Simulation summary

a single Ru adatom on Cu(100) with Mg in a quarter of its top layer
functional: transition-state theory on PBEsol with r²SCAN+rVV10's prefactor
remark: not checked against measurements; the adatom is metastable, as it's lower once it enters or rearranges the surface; the added element's arrangement is assumed; the prefactor is assumed, and may be tenfold off
exchange rate per path with a surface atom at 25 °C: 6.4e+10 s⁻¹
exchange rate per path with a surface atom at 100 °C: 1.5e+11 s⁻¹

single Co adatom on the Co_0.75Ag_0.25 surface alloy on Co(0001) (alloyed in the top layer only)
functional: transition-state theory on r²SCAN+rVV10 with RPBE's prefactor
remark: not checked against measurements; the added element's arrangement is assumed; the prefactor is assumed, and may be tenfold off
exchange rate per path with a surface atom at 25 °C: 2.6e-10 s⁻¹
exchange rate per path with a surface atom at 100 °C: 7.9e-06 s⁻¹
exchange rate per path with a surface atom at 250 °C: 1.0 s⁻¹
exchange rate per path with a surface atom at 400 °C: 700 s⁻¹

single Co adatom on the Mo_0.75Ni_0.25 top layer of Mo(110)
functional: transition-state theory on r²SCAN+rVV10
remark: not checked against measurements; the added element's arrangement is assumed; the prefactor is assumed, and may be tenfold off
exchange rate per path with a surface atom at 25 °C: 3e-05 s⁻¹
exchange rate per path with a surface atom at 100 °C: 0.087 s⁻¹
exchange rate per path with a surface atom at 250 °C: 770 s⁻¹
exchange rate per path with a surface atom at 400 °C: 120000 s⁻¹

single Au adatom on a pseudomorphic Au overlayer one atomic layer thick on W(110)
functional: transition-state theory on RPBE with r²SCAN+rVV10's prefactor
remark: not checked against measurements; the added element's arrangement is assumed; the prefactor is assumed, and may be tenfold off
exchange rate per path with a surface atom at 25 °C: 13000 s⁻¹
exchange rate per path with a surface atom at 100 °C: 510000 s⁻¹
exchange rate per path with a surface atom at 250 °C: 3.3e+07 s⁻¹
exchange rate per path with a surface atom at 400 °C: 3.3e+08 s⁻¹

single Mo adatom on Ti(1 ML, pseudomorphic)/Ta(110)
functional: transition-state theory on r²SCAN+rVV10 with PBEsol's prefactor
remark: not checked against measurements; the program warned about an electronic state; the added element's arrangement is assumed; the prefactor is assumed, and may be tenfold off
exchange rate per path with a surface atom at 25 °C: 0.22 s⁻¹
exchange rate per path with a surface atom at 100 °C: 110 s⁻¹
exchange rate per path with a surface atom at 250 °C: 120000 s⁻¹
exchange rate per path with a surface atom at 400 °C: 6.1e+06 s⁻¹

single Ir adatom on the Ir_0.75Ag_0.25 surface alloy on Ir(111) (alloyed in the top layer only)
functional: transition-state theory on PBEsol with r²SCAN+rVV10's prefactor
remark: not checked against measurements; the added element's arrangement is assumed; the prefactor is assumed, and may be tenfold off
exchange rate per path with a surface atom at 25 °C: 2.7e-10 s⁻¹
exchange rate per path with a surface atom at 100 °C: 7.4e-06 s⁻¹
exchange rate per path with a surface atom at 250 °C: 0.83 s⁻¹
exchange rate per path with a surface atom at 400 °C: 530 s⁻¹